First-principles data

Compound & Space group & Functional & ΔE$_{f}$ [eV per atom] \\
\hline
SrTiF$_{5}$ & C2/c, monoclinic & GGA-PBEsol & -3.58 \\